Calculated properties

Ta-Pt-Al compound Ta2PtAl3 (space group R-3m), neutral interstitial nitrogen atom, 24-atom host supercell | GGA-PBEsol | near-Fermi-level density of states (DOS, window half-width ≈ 0.4 eV) 0.385 states/eV per atom
Sc-Co-Au compound ScCo4Au (space group F-43m) | vdW-DF2 | near-Fermi-level density of states (DOS, window half-width ≈ 0.4 eV) 1.328 states/eV per atom | electron spin polarization in an energy window around EF -74.37 % | largest atomic spin magnetic moment 1.518 μ_B
Ta3Bi2S6 (tantalum bismuth sulfide) (space group P63/mcm), molybdenum on the bismuth site, 1-in-8 replacement | TM | near-Fermi-level density of states (DOS, window half-width ≈ 0.4 eV) 0.386 states/eV per atom | electron spin polarization in an energy window around EF 5.77 % | total spin moment per cell 2.88 μ_B | largest atomic spin magnetic moment 2.937 μ_B
ZrInSb2 (space group Amm2), Ti substituting for Zr, 1 in 6 | r²SCAN | near-Fermi-level density of states (DOS, window half-width ≈ 0.4 eV) 0.348 states/eV per atom
Cu2Sb2S5, Cd substituting for Sb in a sheet, 1 in 8 | r²SCAN+D3(BJ)-ATM (remark: doubtful: the cells may differ in a second way, such as a distortion that only some of them made, so their differences needn't come from the stated change) | near-Fermi-level density of states (DOS, window half-width ≈ 0.4 eV) 0.507 states/eV per atom
YSi3 (yttrium silicide) (space group I4/mmm), cadmium on the yttrium site (site 2 of 2), 1-in-8 replacement | HSE (remark: doubtful) | near-Fermi-level density of states (DOS, window half-width ≈ 0.4 eV) 0.310 states/eV per atom
Sc3GaN (scandium gallium nitride) (space group Pm-3m), neutral nitrogen antisite on the gallium site, 35-atom host supercell | GGA-PBEsol | near-Fermi-level density of states (DOS, window half-width ≈ 0.4 eV) 0.559 states/eV per atom
Mo-Ni-Cu-Al compound Mo4NiCuAl10 (space group Pmmm) | HSE | near-Fermi-level density of states (DOS, window half-width ≈ 0.4 eV) 0.259 states/eV per atom
Mo-Mn-Co compound MoMnCo6 (space group Amm2) | r²SCAN (remark: doubtful: the cells may be in different spin or electronic states, so their differences needn't come from the stated change) | near-Fermi-level density of states (DOS, window half-width ≈ 0.4 eV) 1.082 states/eV per atom
MgNiP (magnesium nickel phosphide) (space group P63/mmc) | rVV10 | near-Fermi-level density of states (DOS, window half-width ≈ 0.4 eV) 0.475 states/eV per atom
V5Se4 (vanadium selenide) (space group I4/m), silicon on the vanadium site (12-fold site), 6.67% Si substitution | HSE | near-Fermi-level density of states (DOS, window half-width ≈ 0.4 eV) 0.256 states/eV per atom
MgCu2SnSe4 (magnesium copper tin selenide) (space group P-42m), iodine on the selenium site, 1-in-16 replacement | r²SCAN (remark: doubtful: the average over energy may be far from the value at the Fermi level itself, and can even change the other way) | near-Fermi-level density of states (DOS, window half-width ≈ 0.4 eV) 0.117 states/eV per atom
La2RhIn8 (space group P4/mmm), Ag substituting for In (site 2 of 3), 6.25% Ag | HSE (remark: doubtful: the average over energy may be far from the value at the Fermi level itself, and can even change the other way) | near-Fermi-level density of states (DOS, window half-width ≈ 0.4 eV) 0.349 states/eV per atom
Nb-W compound Nb3W4 (space group R3), neutral tungsten vacancy defect (site 2 of 2), 35-atom host supercell | HISS | near-Fermi-level density of states (DOS, window half-width ≈ 0.4 eV) 0.567 states/eV per atom
Mg-Cd-Cu-Ga compound Mg3CdCu6Ga2 (space group P3m1) | GGA-PBEsol | near-Fermi-level density of states (DOS, window half-width ≈ 0.4 eV) 0.236 states/eV per atom | enthalpy of mixing ΔH_mix from the P63/mmc end members Mg2Cu3Ga and Cd2Cu3Ga -9.654 meV atom⁻¹
Ag-Cu-Al compound AgCuAl6 (space group Fm-3m), manganese on the copper site, 1-in-4 replacement | r²SCAN | near-Fermi-level density of states (DOS, window half-width ≈ 0.4 eV) 0.370 states/eV per atom | total spin moment per cell 3.298 μ_B | largest atomic spin magnetic moment 3.534 μ_B